Relaxed structures from a DFT study of Be on Si's site next to interstitial O in SiC (P63mc)

They can include metastable forms and reference structures, such as a clean host or a free molecule. Learned potentials proposed many of the starting structures, and made any amorphous part.

A periodic cell (BeC200OSi199), relaxed in HSE06:
401
Lattice="15.3642 0 0 -7.6821 13.3058 0 0 0 20.1129" pbc="T T T"
Si 6.139 0.009 0.001
Si 9.218 0.01 -0.001
Si 12.297 0.009 0.001
Si -1.523 2.667 0.003
Si 4.596 2.667 0.003
Si 9.218 5.322 -0.002
Si 9.218 10.64 -0.001
Si -7.678 13.301 0.005
Si -4.614 13.301 0.005
Si 1.536 2.662 0.057
C 0.081 5.491 1.771
C 2.992 5.491 1.771
C 6.139 0.009 1.888
C 9.218 0.015 1.885
C 12.298 0.009 1.888
C 1.536 2.477 1.911
C -1.501 2.655 1.891
C 4.573 2.655 1.891
C 7.671 2.667 1.884
C 10.765 2.667 1.884
O 1.536 5 1.878
C -3.009 5.325 1.879
C 6.081 5.325 1.879
C 9.218 5.319 1.885
C -1.54 8.005 1.878
C 4.612 8.005 1.878
C 7.676 7.971 1.884
C 10.76 7.971 1.884
C 1.536 8.051 1.877
C -3.07 10.635 1.884
C 6.143 10.635 1.884
C 9.218 10.622 1.885
C -0.005 10.669 1.884
C 3.078 10.669 1.884
C -4.594 13.254 1.889
C 7.666 13.254 1.889
Si 0.012 1.706 2.532
Si 3.06 1.706 2.532
Si 6.13 1.783 2.517
Si 9.218 1.787 2.514
Si 12.306 1.783 2.517
Si -1.454 4.423 2.519
Si 4.526 4.423 2.519
Si 7.658 4.437 2.512
Si 10.778 4.437 2.512
Si -3.058 7.099 2.514
Si 6.13 7.099 2.514
Si 9.218 7.092 2.513
Si 0.01 7.193 2.525
Si 3.062 7.193 2.525
Si -4.606 9.746 2.514
Si 7.678 9.746 2.514
Si -1.537 9.772 2.515
Si 1.536 9.805 2.515
Si 4.609 9.772 2.515
Si -6.146 12.393 2.517
Si -3.067 12.4 2.518
Si -0.004 12.439 2.515
Si 3.076 12.439 2.515
Si 6.139 12.4 2.518
Be 1.536 3.885 2.874
C -0.001 1.744 4.429
C 3.074 1.744 4.429
C 6.141 1.775 4.408
C 9.218 1.78 4.405
C 12.296 1.775 4.408
C -1.514 4.43 4.402
C 4.586 4.43 4.402
C 7.673 4.437 4.402
C 10.763 4.437 4.402
C -3.065 7.093 4.404
C 0.01 7.092 4.407
C 3.062 7.092 4.407
C 6.137 7.093 4.404
C 9.218 7.093 4.404
C -4.607 9.748 4.407
C 7.679 9.748 4.407
C -1.531 9.753 4.407
C 1.536 9.766 4.407
C 4.603 9.753 4.407
C -6.146 12.402 4.412
C -3.068 12.405 4.411
C 0 12.424 4.407
C 3.073 12.424 4.407
C 6.141 12.405 4.411
C 1.536 4.366 4.512
Si 6.143 -0.001 5.03
Si 9.218 0.005 5.028
Si 12.294 -0.001 5.03
Si -1.525 2.65 5.032
Si 4.597 2.65 5.031
Si 7.677 2.662 5.026
Si 10.759 2.662 5.026
Si -3.059 5.318 5.021
Si 0.03 5.298 5.032
Si 3.042 5.298 5.032
Si 6.131 5.318 5.021
Si 9.218 5.319 5.022
Si -4.607 7.976 5.027
Si -1.53 7.978 5.031
Si 1.536 7.989 5.035
Si 4.602 7.978 5.031
Si 7.679 7.976 5.027
Si -3.07 10.635 5.031
Si 0 10.649 5.03
Si 3.073 10.649 5.03
Si 6.142 10.635 5.031
Si 9.218 10.632 5.03
Si -4.608 13.285 5.039
Si 7.68 13.285 5.039
Si 1.536 2.623 5.089
C 9.218 0.001 6.914
C -1.534 2.657 6.918
C 4.606 2.657 6.918
C 7.68 2.66 6.912
C 10.756 2.66 6.912
C -3.068 5.317 6.909
C -0.001 5.321 6.924
C 3.074 5.321 6.924
C 6.14 5.317 6.909
C 9.218 5.317 6.909
C -1.534 7.979 6.916
C 1.536 7.984 6.918
C 4.606 7.979 6.916
C 7.68 7.976 6.912
C 10.756 7.976 6.912
C -3.072 10.636 6.916
C -0.001 10.645 6.915
C 3.073 10.645 6.915
C 6.144 10.636 6.916
C 9.218 10.634 6.917
C -4.61 13.29 6.926
C -1.538 13.304 6.916
C 4.61 13.304 6.916
C 7.682 13.29 6.926
C 1.536 2.627 6.962
Si 4.606 0.881 7.546
Si 7.68 0.886 7.542
Si 10.756 0.886 7.542
Si 13.83 0.881 7.546
Si 6.142 3.544 7.542
Si 9.218 3.545 7.54
Si 12.294 3.544 7.542
Si -1.533 6.205 7.546
Si 1.536 6.206 7.547
Si 4.605 6.205 7.546
Si 7.679 6.202 7.538
Si 10.757 6.202 7.538
Si -3.072 8.864 7.543
Si 0 8.87 7.544
Si 3.072 8.87 7.544
Si 6.144 8.864 7.543
Si 9.218 8.861 7.542
Si -4.609 11.52 7.548
Si -1.538 11.529 7.544
Si 1.536 11.532 7.543
Si 4.61 11.529 7.544
Si 7.681 11.52 7.548
Si 1.536 0.864 7.567
Si 0.003 3.542 7.553
Si 3.069 3.542 7.553
C 4.607 0.884 9.438
C 7.681 0.886 9.434
C 10.755 0.886 9.434
C 13.829 0.884 9.438
C -0.001 3.546 9.443
C 3.073 3.546 9.443
C 6.144 3.546 9.435
C 9.218 3.545 9.433
C 12.292 3.546 9.435
C -1.538 6.208 9.437
C 1.536 6.209 9.439
C 4.61 6.208 9.437
C 7.681 6.205 9.431
C 10.755 6.205 9.431
C -3.073 8.867 9.435
C -0.001 8.87 9.435
C 3.073 8.87 9.435
C 6.145 8.867 9.435
C 9.218 8.865 9.434
C -4.61 11.524 9.439
C -1.538 11.53 9.435
C 1.536 11.532 9.434
C 4.61 11.53 9.435
C 7.682 11.524 9.439
C 1.536 0.874 9.453
Si 9.218 0 10.055
Si 1.536 2.655 10.06
Si 4.609 2.658 10.058
Si 7.681 2.66 10.055
Si 10.755 2.66 10.055
Si 13.828 2.658 10.058
Si 0 5.321 10.058
Si 3.073 5.321 10.058
Si 6.145 5.32 10.055
Si 9.218 5.319 10.052
Si 12.291 5.32 10.055
Si -1.537 7.981 10.056
Si 1.536 7.983 10.056
Si 4.609 7.981 10.056
Si 7.681 7.979 10.054
Si 10.755 7.979 10.054
Si -3.073 10.641 10.057
Si -0.001 10.645 10.055
Si 3.073 10.645 10.055
Si 6.145 10.641 10.057
Si 9.218 10.638 10.058
Si -4.609 13.298 10.063
Si -1.537 13.304 10.057
Si 4.61 13.304 10.057
Si 7.681 13.298 10.063
C 6.145 0 11.943
C 9.218 0.001 11.941
C 12.291 0 11.943
C -1.537 2.66 11.944
C 1.536 2.659 11.945
C 4.609 2.66 11.944
C 7.682 2.661 11.941
C 10.755 2.661 11.941
C -3.074 5.321 11.941
C 0 5.322 11.943
C 3.072 5.322 11.943
C 6.146 5.321 11.941
C 9.218 5.322 11.939
C -4.61 7.982 11.94
C -1.537 7.984 11.941
C 1.536 7.985 11.941
C 4.609 7.984 11.941
C 7.682 7.982 11.94
C -3.073 10.644 11.943
C -0.001 10.647 11.94
C 3.073 10.647 11.94
C 6.145 10.644 11.943
C 9.218 10.642 11.944
C -4.608 13.303 11.948
C 7.68 13.303 11.948
Si -0.001 1.773 12.573
Si 3.073 1.773 12.573
Si 6.145 1.774 12.572
Si 9.218 1.775 12.57
Si 12.291 1.774 12.572
Si -1.537 4.434 12.569
Si 1.536 4.434 12.57
Si 4.609 4.434 12.569
Si 7.682 4.435 12.568
Si 10.754 4.435 12.568
Si -3.073 7.096 12.568
Si 0 7.097 12.568
Si 3.072 7.097 12.568
Si 6.145 7.096 12.568
Si 9.218 7.095 12.568
Si -4.609 9.756 12.57
Si -1.536 9.759 12.568
Si 1.536 9.761 12.566
Si 4.608 9.759 12.568
Si 7.681 9.756 12.57
Si -6.146 12.417 12.574
Si -3.072 12.418 12.573
Si 0 12.421 12.57
Si 3.072 12.421 12.57
Si 6.144 12.418 12.573
C 0 1.775 14.465
C 3.072 1.775 14.465
C 6.145 1.777 14.464
C 9.218 1.777 14.462
C 12.292 1.777 14.464
C -1.538 4.436 14.46
C 1.536 4.436 14.461
C 4.61 4.436 14.46
C 7.683 4.436 14.459
C 10.753 4.436 14.459
C -3.073 7.098 14.459
C 0 7.1 14.458
C 3.072 7.1 14.458
C 6.145 7.098 14.459
C 9.218 7.097 14.461
C -4.609 9.758 14.462
C -1.536 9.762 14.459
C 1.536 9.766 14.456
C 4.608 9.762 14.459
C 7.681 9.758 14.462
C -6.146 12.419 14.465
C -3.073 12.421 14.464
C -0.001 12.424 14.462
C 3.073 12.424 14.462
C 6.145 12.421 14.464
Si 0 0.001 15.086
Si 3.072 0.001 15.086
Si 6.144 0.003 15.085
Si 9.218 0.004 15.083
Si 12.292 0.003 15.085
Si -1.535 2.663 15.085
Si 1.536 2.662 15.085
Si 4.607 2.663 15.085
Si 7.681 2.664 15.083
Si 10.755 2.664 15.083
Si -0.001 5.323 15.076
Si 3.074 5.323 15.076
Si 6.147 5.323 15.077
Si 9.218 5.323 15.082
Si 12.289 5.323 15.077
Si -4.61 7.984 15.082
Si -1.537 7.989 15.075
Si 1.536 7.993 15.071
Si 4.609 7.989 15.075
Si 7.682 7.984 15.082
Si -6.146 10.645 15.084
Si -3.073 10.647 15.082
Si 6.145 10.647 15.082
Si -0.001 10.651 15.08
Si 3.073 10.651 15.08
C 0.001 0.002 16.971
C 3.071 0.002 16.971
C 6.143 0.006 16.971
C 9.218 0.007 16.97
C 12.293 0.006 16.971
C -1.532 2.665 16.973
C 1.536 2.662 16.971
C 4.605 2.665 16.973
C 7.68 2.665 16.97
C 10.756 2.665 16.97
C -0.002 5.327 16.961
C 3.074 5.327 16.961
C 6.148 5.323 16.961
C 9.218 5.324 16.969
C 12.288 5.323 16.961
C -4.61 7.984 16.968
C -1.538 7.994 16.958
C 1.536 8.002 16.952
C 4.61 7.994 16.958
C 7.682 7.984 16.968
C -6.146 10.644 16.969
C -3.074 10.649 16.968
C 6.146 10.649 16.968
C -0.001 10.655 16.966
C 3.073 10.655 16.966
Si 1.536 0.888 17.607
Si 4.605 0.891 17.602
Si 7.68 0.892 17.599
Si 10.756 0.892 17.599
Si 13.831 0.891 17.602
Si 0.006 3.55 17.602
Si 3.066 3.55 17.602
Si 6.142 3.551 17.598
Si 9.218 3.55 17.599
Si 12.295 3.551 17.598
Si -1.545 6.221 17.573
Si 1.536 6.231 17.561
Si 4.617 6.221 17.573
Si 7.682 6.21 17.597
Si 10.755 6.21 17.597
Si -3.075 8.876 17.594
Si -0.002 8.882 17.588
Si 3.074 8.882 17.588
Si 6.147 8.876 17.594
Si 9.218 8.871 17.598
Si -4.611 11.533 17.598
Si -1.539 11.538 17.597
Si 1.536 11.54 17.597
Si 4.611 11.538 17.597
Si 7.683 11.533 17.598
C 1.536 6.251 19.436
C 1.536 0.891 19.493
C 4.602 0.893 19.494
C 7.679 0.893 19.491
C 10.758 0.893 19.491
C 13.835 0.893 19.494
C 9.218 3.549 19.491
C 0.01 3.565 19.502
C 3.062 3.565 19.502
C 6.137 3.551 19.491
C 12.299 3.551 19.491
C -1.553 6.232 19.456
C 4.625 6.232 19.456
C 7.68 6.207 19.492
C 10.757 6.207 19.492
C -3.076 8.876 19.486
C -0.004 8.888 19.482
C 3.076 8.888 19.482
C 6.149 8.876 19.486
C 9.218 8.866 19.49
C -4.612 11.529 19.489
C -1.541 11.541 19.49
C 1.536 11.542 19.489
C 4.614 11.541 19.49
C 7.684 11.529 19.489
Si -0.006 5.367 20.014
Si 3.078 5.367 20.014
Si 7.677 2.666 20.111
Si 10.759 2.666 20.111
Si -3.063 5.326 20.102
Si 6.135 5.326 20.102
Si -4.608 7.981 20.11
Si -1.539 7.999 20.101
Si 1.536 8.013 20.096
Si 4.611 7.999 20.101
Si 7.68 7.981 20.11
Si -3.076 10.648 20.111
Si 6.148 10.648 20.111
Si -0.003 10.661 20.11
Si 3.076 10.661 20.11

A periodic cell (BeC200OSi199, charge -1, net moment 1 μB), relaxed in HSE06:
401
Lattice="15.3642 0 0 -7.6821 13.3058 0 0 0 20.1129" pbc="T T T"
Si 3.07 -0.001 0
Si 6.144 0 0
Si 4.608 2.662 0
Si 3.072 5.323 0
Si 6.145 5.323 0.001
Si -1.539 7.982 0
Si 1.536 7.983 0
Si 4.609 7.983 0.001
Si 7.681 7.983 -0.001
Si 10.752 7.982 -0.001
Si -3.075 10.644 0.002
Si -0.002 10.644 0
Si 9.216 10.644 -0.001
C 1.532 2.659 1.881
C 4.603 2.66 1.887
C 7.674 2.66 1.882
C 10.741 2.66 1.868
C 13.818 2.656 1.874
C -0.004 5.32 1.881
C 3.069 5.321 1.887
C 6.141 5.321 1.888
C 9.213 5.321 1.883
C 12.284 5.321 1.877
C -1.541 7.981 1.886
C 1.532 7.98 1.887
C 4.605 7.981 1.888
C 7.678 7.982 1.886
C 10.75 7.981 1.885
C -3.077 10.642 1.888
C -0.005 10.641 1.886
C 3.067 10.639 1.882
C 6.141 10.641 1.883
C 9.214 10.642 1.885
C -4.614 13.304 1.886
C -1.543 13.304 1.886
C 1.529 13.302 1.879
C 4.601 13.295 1.868
C 7.677 13.3 1.877
Si -0.006 1.768 2.5
Si 3.067 1.772 2.513
Si 6.139 1.772 2.515
Si 9.208 1.77 2.507
Si 12.27 1.762 2.484
Si -1.545 4.434 2.5
Si 1.531 4.433 2.511
Si 4.604 4.434 2.518
Si 7.677 4.433 2.515
Si 10.749 4.431 2.509
Si -3.079 7.093 2.514
Si -0.006 7.093 2.513
Si 3.069 7.094 2.518
Si 6.142 7.095 2.517
Si 9.214 7.094 2.515
Si -4.615 9.755 2.516
Si -1.542 9.754 2.517
Si 1.531 9.753 2.515
Si 4.604 9.755 2.515
Si 7.677 9.756 2.515
Si -6.152 12.416 2.514
Si -3.079 12.417 2.517
Si -0.007 12.415 2.514
Si 3.064 12.413 2.507
Si 6.139 12.416 2.509
C 12.248 1.75 4.354
C -0.013 1.768 4.385
C 3.063 1.771 4.406
C 6.133 1.77 4.406
C 9.199 1.766 4.394
C -1.549 4.428 4.385
C 1.53 4.432 4.404
C 4.602 4.433 4.411
C 7.675 4.432 4.406
C 10.747 4.429 4.399
C -3.08 7.091 4.404
C -0.008 7.091 4.406
C 3.067 7.092 4.411
C 6.14 7.094 4.408
C 9.213 7.093 4.406
C 1.526 9.749 4.406
C -4.616 9.754 4.407
C -1.545 9.751 4.409
C 4.602 9.754 4.406
C 7.676 9.755 4.406
C -6.154 12.416 4.404
C -3.083 12.416 4.409
C -0.013 12.412 4.404
C 3.056 12.406 4.394
C 6.135 12.415 4.399
Si 10.735 2.649 5.016
Si 13.773 2.63 4.951
Si 1.525 2.654 5.013
Si 4.599 2.658 5.033
Si 7.671 2.656 5.027
Si -0.013 5.317 5.013
Si 3.065 5.318 5.036
Si 6.141 5.32 5.032
Si 9.214 5.317 5.03
Si 12.284 5.315 5.027
Si -1.546 7.976 5.033
Si 1.529 7.977 5.033
Si 4.604 7.981 5.032
Si 7.678 7.981 5.03
Si 10.75 7.979 5.03
Si -3.081 10.64 5.031
Si -0.009 10.639 5.03
Si 3.062 10.638 5.027
Si 6.138 10.644 5.03
Si 9.212 10.643 5.03
Si -4.62 13.302 5.033
Si -1.546 13.302 5.03
Si 1.524 13.299 5.024
Si 4.588 13.295 5.016
Si 7.671 13.304 5.027
C 13.729 2.605 6.782
C 3.06 0.004 6.92
C 15.354 0 6.908
C 10.724 2.646 6.891
C 1.506 2.663 6.916
C 4.592 2.66 6.917
C 7.666 2.656 6.909
C -0.014 5.296 6.916
C 3.066 5.319 6.926
C 6.141 5.32 6.917
C 9.214 5.318 6.913
C 12.286 5.314 6.908
C -1.54 7.971 6.92
C 1.526 7.97 6.917
C 4.605 7.981 6.917
C 7.679 7.982 6.914
C 10.751 7.979 6.914
C -3.08 10.641 6.916
C -0.009 10.637 6.915
C 3.06 10.634 6.909
C 6.139 10.644 6.913
C 9.213 10.644 6.914
C -1.548 13.302 6.915
C 1.519 13.296 6.907
C 4.58 13.287 6.891
Si -0.121 3.479 7.315
Si 4.6 0.886 7.548
Si 7.673 0.883 7.543
Si 10.74 0.879 7.538
Si 13.791 0.866 7.549
Si 6.138 3.545 7.546
Si 9.207 3.539 7.543
Si 12.254 3.528 7.549
Si 4.609 6.21 7.55
Si 7.683 6.208 7.545
Si 10.756 6.201 7.549
Si -3.076 8.864 7.546
Si -0.006 8.864 7.548
Si 3.066 8.867 7.546
Si 6.144 8.873 7.545
Si 9.217 8.87 7.546
Si -4.617 11.532 7.546
Si -1.543 11.528 7.545
Si 1.528 11.526 7.543
Si 4.595 11.527 7.543
Si 7.675 11.537 7.549
Si 1.516 0.89 7.554
Si 3.058 3.548 7.561
Si -1.545 6.19 7.554
Si 1.529 6.197 7.561
O -0.572 3.218 8.902
C 13.79 0.828 9.399
C 1.536 0.909 9.448
C 4.613 0.888 9.441
C 7.677 0.885 9.434
C 10.741 0.879 9.426
C 9.201 3.545 9.431
C 12.221 3.545 9.399
C 6.168 3.552 9.437
C -1.518 6.199 9.448
C 4.63 6.221 9.44
C 7.693 6.214 9.435
C 10.767 6.214 9.436
C -3.069 8.871 9.438
C 0.003 8.874 9.441
C 3.087 8.889 9.437
C 6.155 8.878 9.435
C 9.225 8.875 9.436
C -4.608 11.535 9.438
C -1.538 11.531 9.437
C 1.532 11.529 9.434
C 4.597 11.519 9.431
C 7.692 11.541 9.436
C 3.155 3.561 9.452
C 1.588 6.275 9.452
C 0.356 3.754 9.725
Si 12.298 0 10.036
Si 15.318 0.036 10.044
Be 13.597 2.528 10.004
Si 10.758 2.668 10.036
Si 9.232 5.318 10.05
Si 12.299 5.265 10.044
Si 6.148 10.659 10.05
Si 3.072 0.002 10.063
Si 6.148 -0.001 10.059
Si 9.22 0.001 10.052
Si 4.659 2.662 10.068
Si 7.692 2.661 10.056
Si 3.103 5.34 10.07
Si 6.162 5.327 10.058
Si -4.606 7.978 10.056
Si -1.536 7.983 10.063
Si 1.562 8.026 10.068
Si 4.621 7.996 10.058
Si 7.69 7.988 10.055
Si -3.073 10.645 10.058
Si 0 10.648 10.059
Si -6.149 10.651 10.056
Si 3.077 10.654 10.056
Si 1.704 2.634 10.165
Si 0.06 5.481 10.165
C 0.006 0.011 11.936
C 6.152 0.001 11.947
C 9.223 0.003 11.941
C 12.297 0.008 11.933
C -1.504 2.68 11.895
C 7.695 2.662 11.945
C 10.764 2.663 11.933
C -3.061 5.323 11.936
C 6.158 5.326 11.945
C 9.229 5.324 11.94
C -4.602 7.986 11.943
C 4.618 7.993 11.945
C 7.69 7.988 11.942
C -3.069 10.647 11.944
C 0.004 10.65 11.947
C -6.14 10.65 11.943
C 3.079 10.656 11.945
C 6.152 10.653 11.94
C 3.083 0.003 11.951
C 1.597 2.657 12.019
C 4.633 2.661 11.957
C 3.091 5.333 11.955
C 0.026 5.378 12.019
C -1.529 7.992 11.951
C 1.548 8.005 11.957
Si -0.011 1.798 12.543
Si 12.34 1.802 12.527
Si -1.522 4.414 12.543
Si 3.109 1.766 12.615
Si 6.165 1.775 12.578
Si 9.239 1.779 12.565
Si 1.558 4.448 12.6
Si 4.625 4.438 12.578
Si 7.696 4.437 12.568
Si 10.771 4.432 12.559
Si -3.065 7.09 12.566
Si 0.011 7.132 12.615
Si 3.083 7.109 12.578
Si 6.155 7.102 12.57
Si 9.227 7.097 12.567
Si -4.606 9.76 12.57
Si -1.533 9.763 12.574
Si 1.547 9.774 12.578
Si 4.617 9.77 12.568
Si 7.687 9.765 12.567
Si -6.147 12.43 12.566
Si -3.067 12.419 12.574
Si 0.009 12.424 12.572
Si 3.087 12.435 12.565
Si 6.151 12.435 12.559
C 12.302 1.781 14.447
C 0.013 1.779 14.458
C 3.096 1.77 14.494
C 6.157 1.775 14.47
C 9.227 1.777 14.461
C -1.526 4.444 14.458
C 1.549 4.443 14.484
C 4.618 4.438 14.471
C 7.69 4.438 14.463
C 10.763 4.439 14.458
C -3.066 7.101 14.463
C 0.008 7.119 14.494
C 3.079 7.104 14.471
C 6.151 7.1 14.464
C 9.224 7.099 14.461
C -4.605 9.761 14.464
C -1.533 9.764 14.468
C 1.543 9.768 14.47
C 4.615 9.763 14.463
C 7.687 9.761 14.461
C -6.139 12.423 14.463
C -3.066 12.42 14.468
C 0.006 12.422 14.465
C 3.079 12.425 14.461
C 6.152 12.424 14.458
Si 0.005 0.01 15.075
Si 6.152 0.002 15.086
Si 9.226 0.005 15.08
Si 12.299 0.013 15.07
Si -1.527 2.667 15.067
Si 1.543 2.66 15.085
Si 4.624 2.663 15.097
Si 7.694 2.663 15.083
Si 10.77 2.662 15.07
Si -3.062 5.323 15.075
Si 0.002 5.329 15.085
Si 3.082 5.328 15.093
Si 6.155 5.326 15.085
Si 9.229 5.324 15.078
Si -4.603 7.985 15.081
Si -1.536 7.992 15.093
Si 1.545 7.996 15.097
Si 4.616 7.99 15.085
Si 7.689 7.988 15.081
Si -6.142 10.65 15.081
Si -3.07 10.647 15.086
Si 0.004 10.65 15.086
Si 3.08 10.655 15.083
Si 6.151 10.653 15.078
Si -4.602 13.303 15.093
C 0.004 0.002 16.967
C 6.148 0.001 16.974
C 9.221 0.002 16.968
C 12.295 0.003 16.963
C -1.532 2.664 16.963
C 1.542 2.663 16.974
C 4.616 2.664 16.98
C 7.686 2.663 16.97
C 10.759 2.663 16.963
C -3.07 5.325 16.967
C 0.004 5.327 16.974
C 3.079 5.326 16.978
C 6.15 5.325 16.972
C 9.222 5.325 16.967
C -4.607 7.986 16.97
C -1.537 7.988 16.978
C 1.542 7.989 16.98
C 4.614 7.987 16.972
C 7.685 7.986 16.969
C -6.143 10.646 16.97
C -3.071 10.646 16.974
C 0.002 10.647 16.974
C 3.076 10.648 16.97
C 6.149 10.647 16.967
C -4.606 13.304 16.978
Si 1.537 0.888 17.598
Si 4.612 0.888 17.602
Si 7.685 0.889 17.597
Si 10.759 0.89 17.59
Si 13.83 0.891 17.59
Si 0.002 3.549 17.595
Si 9.223 3.55 17.592
Si 12.295 3.549 17.59
Si 3.076 3.55 17.601
Si 6.151 3.551 17.602
Si -1.535 6.21 17.598
Si 1.539 6.212 17.601
Si 4.614 6.213 17.602
Si 7.686 6.211 17.597
Si 10.758 6.21 17.594
Si -3.073 8.872 17.602
Si 0.002 8.873 17.602
Si 3.078 8.874 17.602
Si 6.149 8.874 17.597
Si 9.221 8.872 17.597
Si -4.608 11.531 17.602
Si -1.535 11.533 17.601
Si 1.539 11.534 17.597
Si 4.613 11.535 17.592
Si 7.684 11.535 17.594
C 1.535 0.886 19.491
C 4.608 0.887 19.494
C 7.68 0.887 19.49
C 10.753 0.886 19.483
C 13.826 0.885 19.483
C -0.001 3.548 19.488
C 3.073 3.549 19.493
C 6.145 3.55 19.493
C 9.215 3.55 19.484
C 12.289 3.548 19.483
C -1.538 6.209 19.491
C 1.537 6.209 19.493
C 4.61 6.21 19.494
C 7.681 6.21 19.49
C 10.753 6.21 19.488
C -3.075 8.871 19.494
C -0.001 8.87 19.494
C 3.073 8.87 19.493
C 6.145 8.87 19.49
C 9.217 8.87 19.49
C -4.611 11.53 19.494
C -1.538 11.531 19.493
C 1.535 11.53 19.49
C 4.608 11.528 19.484
C 7.681 11.53 19.488
Si 9.217 -0.001 20.107
Si 1.535 2.661 20.108
Si 7.68 2.662 20.11
Si 10.75 2.662 20.1
Si 13.824 2.66 20.102
Si -0.001 5.321 20.108
Si 9.217 5.322 20.109
Si 12.288 5.321 20.106
Si 3.072 10.643 20.11
Si 6.144 10.644 20.109
Si 4.607 13.302 20.1
Si 7.679 13.304 20.106
